Calculated properties

| compound | space group | case | method | calculated energy band gap [eV] |
|---|---|---|---|---|
| In2La6N(1 1 1) surface | Fm-3m | 11.6 Å thick film | DFT-HSE06 | 0.00 |
| Ga5VTi4(1 1 0) surface | P4/mmm | 3.9 Å thick film | DFT-HSE06 | 0.00 |